Simulation summary

Compound; Symmetry; Case; Method; Remark; Result
La4B2O3N2; Cm, #8; -; PBEsol+D3(BJ); doubtful: it includes the strain energy of another functional's geometry; enthalpy of formation -2.20 eV per atom
Sn3SiGe4; Amm2, #38; neutral Ge-on-Sn antisite defect (next to 2 Ge and 2 Sn), relative to the pure elements, supercell of 32 atoms; MACE-MPA-0 (machine-learned potential); -; formation energy -0.18 eV
Ru3Pt2Ag; Cm, #8; (010) slab, 4.1 Å thick film; r²SCAN; -; "mean NN distance 2.545 Å; distance between the top and bottom atomic planes of the slab 2.895 Å; shortest interatomic distance d_min 2.320 Å"
Mg2SSe; Pmmn, #59; -; r²SCAN; -; enthalpy of formation -1.56 eV per atom
LaAlPb2; P-3m1, #164; -; PBEsol; -; "volumetric mass density 8.239 g cm⁻³; mean NN distance 2.998 Å; a 4.972 Å; lattice constant c 10.92 Å; average nearest-neighbor distance around Pb (CN = 3) 2.918 Å"
CaH2F4; Fddd, #70; (010) slab, 5.0 Å thick film; HSE06; -; conduction band minimum below the vacuum level 1.28 eV
VCoGe; Pnma, #62; (100) slab, 11.9 Å thick film; r²SCAN; -; electron work function 4.01 eV
Mg3HgSe4; P-43m, #215; S on the Se site, substitution level 1/16; MACE-MPA-0 (machine-learned potential); -; substitution energy -0.17 eV
Ti5Ge; Cmmm; (100) surface, 5.8 Å film; PBEsol; -; electron work function 3.97 eV
IrPt8; I4/mmm, #139; (110) slab, 11.7 Å thick film; WC; doubtful: it includes the strain energy of another functional's geometry; surface energy per unit area 2.14 J/m^2
ScAlCl6; R3, #146; -; LDA; -; electron band mass 1.94 m_e
CsCl-type RuAl; -; Co on the Ru site, substitution level 1/16; r²SCAN; -; density of states N(E) averaged over approximately E_F ± 0.4 eV 0.732 states/eV per atom
Ni2Se3; R-3c; -; LDA; -; density of states N(E) averaged over approximately E_F ± 0.2 eV 0.583 states/eV per atom
SnPtS2Se2; -; 2D sheet; r2SCAN+D3(BJ)-ATM; doubtful; ionisation energy 5.72 eV
K3MnH5; I4/mcm, #140; neutral missing K atom (10-fold site), periodic cell with 36 atoms; PBEsol; not the ground state; calculated gap between the highest occupied and lowest unoccupied levels 0.000 eV
Sr4BiP2; I-42d, #122; Sn on the Bi site, dopant: Sn, 25%; SG4; -; density of states N(E) averaged over approximately E_F ± 0.4 eV 0.668 states/eV per atom
InAsS4; I-4, #82; Ga on the In site, substitution level 1/5; r²SCAN; -; substitution energy -0.16 eV
Pt2PdF9; P321, #150; -; HSE06; doubtful: the run may have ended in a false, metastable or unconverged electronic or spin state; density of states N(E) averaged over approximately E_F ± 0.4 eV 0.338 states/eV per atom
Ta2Mo2CN; P-3m1, #164; (10-10) slab, 13.4 Å thick film; PBEsol; -; surface energy per unit area 3.26 J/m^2
Mg3PtAl3Ge2; P-62m, #189; (10-10) slab, 11.7 Å thick film; v2-sregTM; -; density of states N(E) averaged over approximately E_F ± 0.2 eV 0.223 states/eV per atom
Zn4Al3InN4O4; P1, #1; -; MACE-MPA-0 (machine-learned potential); -; bulk modulus K 145 GPa
YScTi2O7; C2; -; LDA; doubtful: it includes the strain energy of another functional's geometry; enthalpy of formation -3.62 eV per atom
InTe; Fm-3m, #225; Bi on the In site, substitution level 1/16; PBEsol; doubtful; substitution energy 0.43 eV
Ga4NP2As; P-4m2, #115; Se on the As site, substitution level 1/4; PBEsol; -; "calculated largest energy gap near the Fermi level 0.203 eV; calculated gap between the highest occupied and lowest unoccupied levels 0.000 eV"
Rb2AgCrCl6; Fm-3m; -; r2SCAN+rVV10; -; largest on-site spin moment 2.837 μB
Cd3ZnS3Te; P3m1, #156; Mn on the Zn site, substitution level 1/4; PBEsol; doubtful: the moment doesn't fit the electron count, so bands are partly filled on this k-mesh; "net magnetic moment of the simulation cell (spin only) 4.899 μB; largest on-site spin moment 4.217 μB"
InAl3PAs3; P3m1; neutral As vacancy (site 4 of 6), 48-atom cell; HSE06; -; "calculated largest energy gap near the Fermi level 0.327 eV; calculated gap between the highest occupied and lowest unoccupied levels 0.000 eV; largest on-site spin moment 0.079 μB"
YNi4As2; P4_2/mnm, #136; neutral missing As atom, relative to the pure elements, supercell of 28 atoms; r2SCAN+rVV10; doubtful: it includes the strain energy of another functional's geometry; formation energy 3.19 eV
Ga2Al4As3Sb3; P3m1, #156; neutral Ga-on-As antisite defect (next to 1 Al and 3 Ga), relative to the pure elements, supercell of 48 atoms; LDA; doubtful: it includes the strain energy of another functional's geometry; formation energy 2.02 eV
CdPbSn2Be2Se6; Pm; -; PET-OMat-S (machine-learned potential); -; "transverse wave speed c_T in a polycrystalline solid 1.447 km/s; θ_D from elastic constants 160.3 K"
Ti6ZnAs2; P-62m, #189; -; MACE-MPA-0 (machine-learned potential); -; bulk modulus K 155 GPa
CaYZn4; Immm, #71; neutral missing Ca atom, periodic cell with 24 atoms; r2SCAN+rVV10+SOC; -; density of states N(E) averaged over approximately E_F ± 0.4 eV 0.599 states/eV per atom